Relaxed structures from a DFT study of a neutral Sn atom on Si's site in clean Si(001)-2×1, strained by +3.0% in its plane

They can include metastable forms and reference structures, such as a clean host or a free molecule. Learned potentials proposed many of the starting structures, and made any amorphous part.

A slab (H32Si223Sn), relaxed in r2SCAN+rVV10 with the first 64 atoms held:
256
Lattice="15.836 0 0 0 15.836 0 0 0 30" pbc="T T F"
H 1.154 1.98 6
H 2.805 1.98 6
H 5.113 1.98 6
H 6.764 1.98 6
H 9.072 1.98 6
H 10.723 1.98 6
H 13.031 1.98 6
H 14.682 1.98 6
H 1.154 5.939 6
H 2.805 5.939 6
H 5.113 5.939 6
H 6.764 5.939 6
H 9.072 5.939 6
H 10.723 5.939 6
H 13.031 5.939 6
H 14.682 5.939 6
H 1.154 9.898 6
H 2.805 9.898 6
H 5.113 9.898 6
H 6.764 9.898 6
H 9.072 9.898 6
H 10.723 9.898 6
H 13.031 9.898 6
H 14.682 9.898 6
H 1.154 13.857 6
H 2.805 13.857 6
H 5.113 13.857 6
H 6.764 13.857 6
H 9.072 13.857 6
H 10.723 13.857 6
H 13.031 13.857 6
H 14.682 13.857 6
Si 0 1.98 6.942
Si 3.959 1.98 6.942
Si 7.918 1.98 6.942
Si 11.877 1.98 6.942
Si 0 5.939 6.942
Si 3.959 5.939 6.942
Si 7.918 5.939 6.942
Si 11.877 5.939 6.942
Si 0 9.898 6.942
Si 3.959 9.898 6.942
Si 7.918 9.898 6.942
Si 11.877 9.898 6.942
Si 0 13.857 6.942
Si 3.959 13.857 6.942
Si 7.918 13.857 6.942
Si 11.877 13.857 6.942
Si 0 0 8.273
Si 3.959 0 8.273
Si 7.918 0 8.273
Si 11.877 0 8.273
Si 0 3.959 8.273
Si 3.959 3.959 8.273
Si 7.918 3.959 8.273
Si 11.877 3.959 8.273
Si 0 7.918 8.273
Si 3.959 7.918 8.273
Si 7.918 7.918 8.273
Si 11.877 7.918 8.273
Si 0 11.877 8.273
Si 3.959 11.877 8.273
Si 7.918 11.877 8.273
Si 11.877 11.877 8.273
Si 1.979 0 9.592
Si 5.939 0 9.605
Si 9.897 0 9.597
Si 13.856 0 9.605
Si 1.98 3.959 9.596
Si 5.939 3.959 9.605
Si 9.898 3.959 9.597
Si 13.857 3.959 9.605
Si 1.979 7.918 9.596
Si 5.938 7.918 9.605
Si 9.897 7.918 9.598
Si 13.856 7.918 9.605
Si 1.98 11.877 9.596
Si 5.939 11.877 9.605
Si 9.898 11.877 9.597
Si 13.857 11.877 9.605
Si 1.979 1.976 10.916
Si 5.939 1.979 10.937
Si 9.898 1.979 10.922
Si 13.856 1.979 10.937
Si 1.98 5.939 10.92
Si 5.939 5.938 10.937
Si 9.898 5.938 10.923
Si 13.857 5.938 10.937
Si 1.98 9.897 10.92
Si 5.939 9.898 10.937
Si 9.898 9.898 10.923
Si 13.857 9.898 10.937
Si 1.979 13.86 10.916
Si 5.939 13.857 10.937
Si 9.898 13.857 10.922
Si 13.856 13.857 10.937
Si 0.011 1.976 12.253
Si 3.947 1.975 12.252
Si 7.928 1.979 12.259
Si 11.867 1.979 12.259
Si 0.01 5.938 12.256
Si 3.949 5.938 12.256
Si 7.927 5.938 12.259
Si 11.868 5.939 12.259
Si 0.01 9.898 12.256
Si 3.949 9.898 12.256
Si 7.927 9.898 12.259
Si 11.868 9.898 12.259
Si 0.011 13.86 12.253
Si 3.947 13.861 12.252
Si 7.928 13.857 12.259
Si 11.867 13.857 12.259
Si 0.017 0 13.586
Si 3.95 0 13.587
Si 7.935 0 13.588
Si 11.869 0 13.589
Si 0.014 3.954 13.579
Si 3.937 3.953 13.577
Si 7.927 3.958 13.588
Si 11.861 3.959 13.588
Si 0.017 7.918 13.584
Si 3.948 7.918 13.585
Si 7.933 7.918 13.587
Si 11.87 7.918 13.588
Si 0.014 11.881 13.579
Si 3.937 11.884 13.577
Si 7.927 11.877 13.588
Si 11.861 11.877 13.587
Si 1.984 0 14.945
Si 5.944 0 14.889
Si 9.902 0 14.947
Si 13.863 0 14.889
Si 5.924 3.947 14.873
Si 1.975 3.957 14.942
Si 9.894 3.962 14.949
Si 13.86 3.951 14.876
Si 1.983 7.918 14.944
Si 5.941 7.918 14.885
Si 9.901 7.918 14.944
Si 13.864 7.918 14.887
Si 1.975 11.879 14.942
Si 5.924 11.889 14.873
Si 9.894 11.874 14.949
Si 13.86 11.885 14.876
Si 5.939 1.978 16.205
Si 13.861 1.98 16.203
Si 5.923 5.922 16.183
Si 13.869 5.926 16.189
Si 5.923 9.914 16.182
Si 13.869 9.91 16.188
Si 5.939 13.858 16.205
Si 13.861 13.856 16.204
Si 1.981 1.979 16.286
Si 9.899 1.981 16.289
Si 1.978 5.937 16.284
Si 9.897 5.945 16.291
Si 1.978 9.899 16.284
Si 9.897 9.892 16.291
Si 1.981 13.857 16.286
Si 9.899 13.855 16.289
Si 7.849 9.915 17.55
Si 4.003 1.978 17.575
Si 7.876 1.981 17.576
Si 11.925 1.981 17.574
Si 15.795 1.98 17.576
Si 4 5.937 17.573
Si 7.849 5.922 17.55
Si 11.941 5.927 17.557
Si 15.794 5.937 17.576
Si 4 9.898 17.572
Si 11.941 9.908 17.557
Si 15.794 9.9 17.575
Si 4.003 13.857 17.575
Si 7.876 13.856 17.577
Si 11.925 13.854 17.574
Si 15.795 13.857 17.576
Si 7.667 7.919 18.814
Si 12.044 7.918 18.844
Si 3.996 0 18.907
Si 7.843 0 18.905
Si 11.922 0 18.902
Si 15.757 0 18.903
Si 4.041 3.959 18.901
Si 7.882 3.96 18.911
Si 11.965 3.96 18.906
Si 15.804 3.959 18.907
Si 3.967 7.918 18.906
Si 15.766 7.918 18.905
Si 4.041 11.876 18.901
Si 7.882 11.876 18.91
Si 11.965 11.875 18.906
Si 15.805 11.878 18.907
Si 1.949 0 20.104
Si 9.88 0 20.1
Si 9.933 3.905 20.104
Si 2.015 3.957 20.104
Si 1.941 7.918 20.105
Sn 9.829 7.918 20.127
Si 2.016 11.878 20.103
Si 9.933 11.931 20.103
Si 5.916 -0.001 20.36
Si 13.833 -0.001 20.362
Si 5.965 3.956 20.361
Si 13.889 3.957 20.365
Si 5.859 7.918 20.369
Si 13.867 7.918 20.376
Si 5.965 11.88 20.361
Si 13.889 11.88 20.364
Si 9.911 1.949 21.398
Si 1.983 1.979 21.397
Si 1.98 5.937 21.395
Si 1.98 9.899 21.396
Si 1.983 13.857 21.397
Si 9.911 13.887 21.397
Si 9.91 5.769 21.522
Si 9.91 10.068 21.522
Si 5.945 1.979 21.742
Si 13.856 1.978 21.745
Si 5.933 5.931 21.748
Si 5.933 9.905 21.749
Si 5.945 13.856 21.741
Si 13.856 13.858 21.745
Si 13.855 5.93 21.754
Si 13.855 9.907 21.755
Si 0.136 1.879 22.926
Si 8.064 1.886 22.917
Si 3.83 2.076 22.925
Si 11.748 2.083 22.942
Si 3.82 5.838 22.929
Si 0.137 6.031 22.927
Si 0.137 9.805 22.928
Si 3.821 10.001 22.931
Si 3.831 13.76 22.926
Si 11.747 13.755 22.94
Si 8.064 13.948 22.916
Si 0.136 13.954 22.925
Si 11.77 5.802 23.001
Si 8.02 6.006 23.002
Si 8.019 9.829 23.003
Si 11.77 10.036 23.002
Si 2.952 0 23.638
Si 10.877 0.001 23.635
Si 1.015 3.954 23.641
Si 2.95 7.92 23.64
Si 1.016 11.88 23.643
Si 8.937 3.954 23.695
Si 10.898 7.919 23.656
Si 8.936 11.88 23.695
Si 0.73 -0.001 24.279
Si 8.65 -0.001 24.279
Si 3.236 3.955 24.282
Si 0.729 7.918 24.272
Si 8.678 7.917 24.264
Si 3.238 11.882 24.288
Si 11.18 3.921 24.388
Si 11.179 11.917 24.387

A slab (H32Si223Sn), relaxed in r2SCAN+rVV10 with the first 64 atoms held:
256
Lattice="15.836 0 0 0 15.836 0 0 0 30" pbc="T T F"
H 1.154 1.98 6
H 2.805 1.98 6
H 5.113 1.98 6
H 6.764 1.98 6
H 9.072 1.98 6
H 10.723 1.98 6
H 13.031 1.98 6
H 14.682 1.98 6
H 1.154 5.939 6
H 2.805 5.939 6
H 5.113 5.939 6
H 6.764 5.939 6
H 9.072 5.939 6
H 10.723 5.939 6
H 13.031 5.939 6
H 14.682 5.939 6
H 1.154 9.898 6
H 2.805 9.898 6
H 5.113 9.898 6
H 6.764 9.898 6
H 9.072 9.898 6
H 10.723 9.898 6
H 13.031 9.898 6
H 14.682 9.898 6
H 1.154 13.857 6
H 2.805 13.857 6
H 5.113 13.857 6
H 6.764 13.857 6
H 9.072 13.857 6
H 10.723 13.857 6
H 13.031 13.857 6
H 14.682 13.857 6
Si 0 1.98 6.942
Si 3.959 1.98 6.942
Si 7.918 1.98 6.942
Si 11.877 1.98 6.942
Si 0 5.939 6.942
Si 3.959 5.939 6.942
Si 7.918 5.939 6.942
Si 11.877 5.939 6.942
Si 0 9.898 6.942
Si 3.959 9.898 6.942
Si 7.918 9.898 6.942
Si 11.877 9.898 6.942
Si 0 13.857 6.942
Si 3.959 13.857 6.942
Si 7.918 13.857 6.942
Si 11.877 13.857 6.942
Si 0 0 8.273
Si 3.959 0 8.273
Si 7.918 0 8.273
Si 11.877 0 8.273
Si 0 3.959 8.273
Si 3.959 3.959 8.273
Si 7.918 3.959 8.273
Si 11.877 3.959 8.273
Si 0 7.918 8.273
Si 3.959 7.918 8.273
Si 7.918 7.918 8.273
Si 11.877 7.918 8.273
Si 0 11.877 8.273
Si 3.959 11.877 8.273
Si 7.918 11.877 8.273
Si 11.877 11.877 8.273
Si 5.939 -0.001 9.606
Si 9.897 -0.001 9.598
Si 1.978 3.958 9.597
Si 5.938 3.959 9.606
Si 9.897 3.959 9.598
Si 13.857 3.958 9.605
Si 1.979 7.919 9.597
Si 5.939 7.918 9.606
Si 9.898 7.918 9.598
Si 13.858 7.919 9.605
Si 1.977 11.881 9.594
Si 5.939 11.878 9.606
Si 9.897 11.878 9.598
Si 13.858 11.88 9.602
Si 1.978 15.832 9.594
Si 13.859 15.833 9.602
Si 1.974 1.974 10.915
Si 5.938 1.978 10.938
Si 9.898 1.978 10.924
Si 13.862 1.974 10.93
Si 1.978 5.938 10.922
Si 5.937 5.938 10.938
Si 9.899 5.938 10.924
Si 13.859 5.938 10.936
Si 1.974 9.904 10.914
Si 5.938 9.898 10.938
Si 9.898 9.899 10.923
Si 13.862 9.903 10.93
Si 1.979 13.857 10.924
Si 5.939 13.857 10.939
Si 9.897 13.857 10.925
Si 13.857 13.857 10.938
Si 3.941 1.969 12.246
Si 11.878 1.97 12.247
Si 3.94 9.909 12.246
Si 11.878 9.908 12.247
Si 0.009 1.976 12.258
Si 7.927 1.98 12.263
Si 0.009 5.938 12.261
Si 3.947 5.939 12.258
Si 7.927 5.938 12.259
Si 11.872 5.938 12.257
Si 0.009 9.9 12.258
Si 7.927 9.896 12.262
Si 0.009 13.856 12.26
Si 3.95 13.857 12.261
Si 7.926 13.856 12.262
Si 11.869 13.857 12.261
Si 0.009 -0.001 13.591
Si 3.942 -0.001 13.589
Si 7.926 0 13.593
Si 11.863 0 13.589
Si 3.935 3.943 13.569
Si 11.884 3.944 13.57
Si 0.017 3.956 13.588
Si 7.934 3.962 13.591
Si 0.01 7.92 13.588
Si 3.928 7.935 13.568
Si 7.927 7.915 13.592
Si 11.877 7.933 13.569
Si 0.016 11.877 13.589
Si 3.949 11.878 13.59
Si 7.933 11.876 13.592
Si 11.87 11.878 13.589
Si 1.975 -0.001 14.949
Si 5.932 0 14.894
Si 9.895 0 14.948
Si 13.852 -0.001 14.893
Si 5.92 3.94 14.864
Si 9.926 3.942 14.922
Si 1.982 3.957 14.948
Si 13.865 3.956 14.891
Si 1.974 7.92 14.947
Si 5.909 7.938 14.863
Si 9.918 7.935 14.921
Si 13.855 7.921 14.89
Si 1.983 11.878 14.948
Si 5.942 11.877 14.894
Si 9.903 11.877 14.948
Si 13.863 11.878 14.892
Si 5.796 5.939 16.115
Si 5.935 1.978 16.215
Si 13.858 1.978 16.211
Si 10.037 5.939 16.204
Si 13.88 5.939 16.208
Si 5.934 9.899 16.215
Si 13.858 9.899 16.21
Si 5.938 13.856 16.213
Si 13.857 13.856 16.211
Si 1.979 1.978 16.291
Si 9.9 1.979 16.293
Si 1.961 5.938 16.293
Si 1.978 9.899 16.29
Si 9.9 9.899 16.293
Si 1.98 13.856 16.292
Si 9.898 13.856 16.291
Si 7.874 1.936 17.586
Si 3.999 1.975 17.584
Si 11.922 1.976 17.581
Si 15.794 1.977 17.582
Si 3.963 5.938 17.584
Sn 7.873 5.942 17.593
Si 11.965 5.938 17.582
Si 15.795 5.939 17.585
Si 3.998 9.901 17.584
Si 7.874 9.941 17.586
Si 11.923 9.902 17.58
Si 15.793 9.899 17.581
Si 4.002 13.855 17.583
Si 7.875 13.858 17.583
Si 11.921 13.855 17.58
Si 15.793 13.857 17.582
Si 3.993 3.953 18.915
Si 11.91 3.954 18.911
Si 15.754 3.956 18.911
Si 4.043 7.923 18.912
Si 11.962 7.924 18.907
Si 15.805 7.921 18.914
Si 3.989 11.879 18.918
Si 7.833 11.899 18.915
Si 11.908 11.878 18.915
Si 15.752 11.877 18.909
Si 4.041 15.832 18.912
Si 7.886 15.814 18.92
Si 11.96 15.833 18.909
Si 15.804 15.834 18.914
Si 7.83 3.813 19.014
Si 7.887 8.068 19.021
Si 9.882 3.937 20.147
Si 1.947 3.954 20.115
Si 2.015 7.924 20.115
Si 9.957 7.954 20.149
Si 1.942 11.879 20.114
Si 9.863 11.883 20.116
Si 2.014 15.833 20.114
Si 9.935 15.834 20.116
Si 5.888 3.928 20.407
Si 13.825 3.954 20.367
Si 5.947 7.95 20.406
Si 13.886 7.922 20.367
Si 5.905 11.88 20.375
Si 13.826 11.876 20.367
Si 5.964 15.831 20.375
Si 13.884 15.833 20.366
Si 1.982 1.975 21.41
Si 9.922 1.964 21.434
Si 1.981 5.939 21.4
Si 9.898 5.945 21.403
Si 1.979 9.901 21.411
Si 9.917 9.925 21.441
Si 1.974 13.856 21.409
Si 9.897 13.86 21.409
Si 13.855 5.938 21.742
Si 13.851 13.854 21.747
Si 5.92 1.958 21.782
Si 13.855 1.973 21.752
Si 5.94 5.939 21.753
Si 5.922 9.917 21.784
Si 13.859 9.9 21.753
Si 5.934 13.855 21.76
Si 0.133 2.074 22.932
Si 8.054 2.063 22.942
Si 0.133 5.839 22.925
Si 8.056 5.846 22.933
Si 3.822 6.035 22.933
Si 11.743 6.036 22.929
Si 0.133 10.002 22.939
Si 8.053 13.747 22.944
Si 0.123 13.755 22.935
Si 11.74 13.946 22.936
Si 3.815 13.952 22.946
Si 3.811 1.859 22.962
Si 11.757 1.855 22.963
Si 3.812 9.813 22.96
Si 11.764 9.808 22.973
Si 8.051 10.011 22.956
Si 10.878 3.947 23.639
Si 2.943 3.951 23.645
Si 1.006 7.921 23.642
Si 8.933 7.929 23.647
Si 2.922 11.884 23.664
Si 10.866 11.872 23.671
Si 1.001 15.827 23.651
Si 8.937 15.82 23.656
Si 0.723 3.959 24.285
Si 8.66 3.957 24.269
Si 3.222 7.914 24.291
Si 11.152 7.912 24.296
Si 0.7 11.883 24.309
Si 8.635 11.882 24.335
Si 3.215 15.82 24.318
Si 11.158 15.811 24.323

A slab (H32Si223Sn), relaxed in r2SCAN+rVV10 with the first 64 atoms held:
256
Lattice="15.836 0 0 0 15.836 0 0 0 30" pbc="T T F"
H 1.154 1.98 6
H 2.805 1.98 6
H 5.113 1.98 6
H 6.764 1.98 6
H 9.072 1.98 6
H 10.723 1.98 6
H 13.031 1.98 6
H 14.682 1.98 6
H 1.154 5.939 6
H 2.805 5.939 6
H 5.113 5.939 6
H 6.764 5.939 6
H 9.072 5.939 6
H 10.723 5.939 6
H 13.031 5.939 6
H 14.682 5.939 6
H 1.154 9.898 6
H 2.805 9.898 6
H 5.113 9.898 6
H 6.764 9.898 6
H 9.072 9.898 6
H 10.723 9.898 6
H 13.031 9.898 6
H 14.682 9.898 6
H 1.154 13.857 6
H 2.805 13.857 6
H 5.113 13.857 6
H 6.764 13.857 6
H 9.072 13.857 6
H 10.723 13.857 6
H 13.031 13.857 6
H 14.682 13.857 6
Si 0 1.98 6.942
Si 3.959 1.98 6.942
Si 7.918 1.98 6.942
Si 11.877 1.98 6.942
Si 0 5.939 6.942
Si 3.959 5.939 6.942
Si 7.918 5.939 6.942
Si 11.877 5.939 6.942
Si 0 9.898 6.942
Si 3.959 9.898 6.942
Si 7.918 9.898 6.942
Si 11.877 9.898 6.942
Si 0 13.857 6.942
Si 3.959 13.857 6.942
Si 7.918 13.857 6.942
Si 11.877 13.857 6.942
Si 0 0 8.273
Si 3.959 0 8.273
Si 7.918 0 8.273
Si 11.877 0 8.273
Si 0 3.959 8.273
Si 3.959 3.959 8.273
Si 7.918 3.959 8.273
Si 11.877 3.959 8.273
Si 0 7.918 8.273
Si 3.959 7.918 8.273
Si 7.918 7.918 8.273
Si 11.877 7.918 8.273
Si 0 11.877 8.273
Si 3.959 11.877 8.273
Si 7.918 11.877 8.273
Si 11.877 11.877 8.273
Si 5.939 -0.001 9.606
Si 9.897 -0.001 9.598
Si 1.979 3.958 9.597
Si 5.939 3.959 9.606
Si 9.898 3.959 9.598
Si 13.857 3.958 9.605
Si 1.978 7.919 9.597
Si 5.938 7.918 9.606
Si 9.897 7.918 9.598
Si 13.857 7.919 9.605
Si 1.978 11.881 9.594
Si 5.939 11.878 9.606
Si 9.897 11.878 9.598
Si 13.859 11.88 9.602
Si 1.977 15.832 9.594
Si 13.858 15.833 9.602
Si 1.974 1.973 10.915
Si 5.938 1.978 10.938
Si 9.898 1.978 10.923
Si 13.862 1.974 10.93
Si 1.978 5.939 10.922
Si 5.937 5.939 10.938
Si 9.899 5.939 10.924
Si 13.858 5.939 10.936
Si 1.974 9.903 10.915
Si 5.938 9.899 10.938
Si 9.898 9.899 10.924
Si 13.862 9.903 10.93
Si 1.979 13.856 10.924
Si 5.939 13.856 10.939
Si 9.897 13.856 10.925
Si 13.857 13.856 10.938
Si 3.94 1.968 12.246
Si 11.878 1.969 12.247
Si 3.941 9.909 12.246
Si 11.878 9.908 12.247
Si 0.009 1.977 12.258
Si 7.927 1.98 12.262
Si 0.009 5.938 12.261
Si 3.948 5.939 12.258
Si 7.926 5.938 12.259
Si 11.872 5.939 12.257
Si 0.009 9.9 12.258
Si 7.927 9.897 12.263
Si 0.009 13.856 12.26
Si 3.95 13.857 12.261
Si 7.926 13.856 12.262
Si 11.869 13.857 12.261
Si 0.016 -0.001 13.589
Si 3.949 -0.001 13.59
Si 7.933 0 13.592
Si 11.87 -0.001 13.59
Si 3.928 3.943 13.568
Si 11.877 3.944 13.569
Si 0.009 3.956 13.588
Si 7.927 3.962 13.592
Si 0.016 7.92 13.588
Si 3.935 7.935 13.569
Si 7.934 7.915 13.591
Si 11.884 7.934 13.57
Si 0.009 11.878 13.591
Si 3.942 11.878 13.589
Si 7.926 11.876 13.593
Si 11.863 11.878 13.589
Si 1.983 -0.001 14.948
Si 5.942 0 14.894
Si 9.903 0 14.948
Si 13.863 -0.001 14.892
Si 5.909 3.939 14.864
Si 9.918 3.942 14.921
Si 1.974 3.957 14.947
Si 13.855 3.956 14.891
Si 1.982 7.92 14.947
Si 5.92 7.937 14.865
Si 9.926 7.935 14.922
Si 13.865 7.921 14.891
Si 1.975 11.878 14.948
Si 5.932 11.877 14.894
Si 9.895 11.877 14.948
Si 13.852 11.878 14.893
Si 5.796 5.938 16.116
Si 5.934 1.978 16.215
Si 13.858 1.977 16.21
Si 10.037 5.938 16.203
Si 13.88 5.938 16.209
Si 5.935 9.899 16.215
Si 13.858 9.899 16.211
Si 5.938 13.857 16.214
Si 13.857 13.857 16.212
Si 1.978 1.978 16.29
Si 9.9 1.978 16.293
Si 1.961 5.939 16.292
Si 1.979 9.899 16.291
Si 9.9 9.898 16.293
Si 1.98 13.857 16.292
Si 9.898 13.857 16.292
Si 7.874 1.937 17.586
Si 3.998 1.975 17.583
Si 11.922 1.974 17.58
Si 15.794 1.979 17.58
Si 3.963 5.938 17.584
Sn 7.873 5.936 17.593
Si 11.965 5.938 17.582
Si 15.796 5.939 17.585
Si 3.999 9.901 17.583
Si 7.874 9.942 17.586
Si 11.922 9.901 17.58
Si 15.794 9.901 17.582
Si 4.001 13.857 17.583
Si 7.876 13.856 17.584
Si 11.92 13.858 17.581
Si 15.793 13.857 17.582
Si 15.753 0.001 18.909
Si 4.042 3.953 18.911
Si 11.961 3.952 18.907
Si 15.805 3.956 18.914
Si 3.992 7.924 18.915
Si 11.91 7.923 18.91
Si 15.755 7.922 18.911
Si 4.04 11.88 18.912
Si 7.886 11.899 18.921
Si 11.959 11.88 18.909
Si 15.804 11.879 18.914
Si 3.989 15.834 18.918
Si 7.834 15.815 18.916
Si 11.908 15.834 18.916
Si 7.887 3.809 19.021
Si 7.831 8.065 19.014
Si 1.943 -0.001 20.115
Si 9.956 3.922 20.149
Si 2.015 3.954 20.116
Si 1.947 7.923 20.116
Si 9.883 7.94 20.146
Si 2.013 11.88 20.115
Si 9.935 11.879 20.118
Si 9.863 15.829 20.119
Si 13.827 0.001 20.366
Si 5.946 3.928 20.406
Si 13.886 3.955 20.366
Si 5.888 7.948 20.407
Si 13.826 7.923 20.366
Si 5.963 11.883 20.375
Si 13.884 11.88 20.365
Si 5.904 15.832 20.375
Si 1.98 1.976 21.412
Si 9.916 1.953 21.445
Si 1.981 5.938 21.402
Si 9.898 5.932 21.403
Si 1.982 9.902 21.412
Si 9.923 9.912 21.435
Si 1.974 13.857 21.409
Si 9.897 13.852 21.412
Si 13.855 5.939 21.741
Si 13.853 13.859 21.745
Si 5.921 1.96 21.784
Si 13.86 1.977 21.753
Si 5.939 5.938 21.752
Si 5.919 9.919 21.782
Si 13.856 9.904 21.751
Si 5.932 13.858 21.76
Si 0.132 1.875 22.939
Si 3.823 5.846 22.933
Si 11.744 5.845 22.927
Si 0.132 6.034 22.925
Si 8.055 6.027 22.93
Si 0.131 9.806 22.933
Si 8.052 9.815 22.94
Si 3.815 13.763 22.946
Si 11.743 13.773 22.936
Si 0.124 13.955 22.934
Si 8.049 13.961 22.945
Si 8.047 1.869 22.958
Si 3.813 2.064 22.961
Si 11.766 2.068 22.973
Si 3.812 10.019 22.963
Si 11.76 10.02 22.963
Si 1.004 3.955 23.646
Si 2.947 7.928 23.649
Si 10.881 7.932 23.645
Si 10.87 0.007 23.676
Si 8.929 3.945 23.654
Si 1 11.884 23.656
Si 8.933 11.892 23.662
Si 2.924 15.831 23.669
Si 3.222 3.965 24.286
Si 11.152 3.967 24.287
Si 0.725 7.917 24.273
Si 8.661 7.919 24.26
Si 3.216 11.894 24.317
Si 11.156 11.904 24.308
Si 0.7 15.829 24.304
Si 8.638 15.83 24.323
